[r²SCAN] Pt3O8 (R-3), +2% biaxial strain in the (0001) plane: unit-cell edge length a = 7.185 Å, c-axis length = 8.097 Å, crystal density = 9.817 g cm⁻³, average nearest-neighbour interatomic distance = 1.953 Å, distance from oxygen to the closest atom in its first coordination shell = 1.926 Å, maximum first-shell O–neighbour separation r_max = 2.075 Å